{"formula": "hydroxylated (101) face of α-cristobalite SiO₂ with 4.9 OH nm⁻² present as single silanols", "case": "band of the bend of OH bonded to Si (the highest in wavenumber of 3 such; one mode per cell) at the reacting site after the step Mo(CO)6 → Mo(CO)5* + CO, computational cell 1.6 nm² in area", "xc": "r2SCAN+rVV10", "remark": "such values missed their lab check in r2SCAN+rVV10; the product may have lower forms", "harmonic normal-mode frequency [cm-1]": 946, "ω_harm (D in place of H) [cm-1]": 686}
{"formula": "Si", "case": "complex of an oxygen interstitial and a nitrogen interstitial, charge +1, Cs symmetry, local vibrational mode: the 5th highest of 6, mostly of atoms other than the defect's N and O", "xc": "DFT-r2SCAN", "mode frequency (harmonic) [cm-1]": 541}
{"formula": "beta-Si3N4", "sg": "P63/m", "case": "N on Si's site, charge +2, Cs symmetry, local vibrational mode: the 3rd highest of 4, mostly of atoms other than the defect's N, in a phonon gap", "xc": "PBEsol at r2SCAN's lattice", "remark": "its lab check passed, but had no case like this", "mode frequency (harmonic) [cm-1]": 836}